Formula	System	Theory	Ionization potential (IP) [eV]
InN (indium nitride)	(10-10)-oriented surface, 15.5 Å film	DFT (PBE)	5.1